Simulation summary

With DFT-PBEsol, we obtain for La1 O8 Ta2 Y1 (space group P2, monoclinic) (under biaxial strain of +2% in the (010) plane) a theoretical smallest direct gap of 4.121 eV.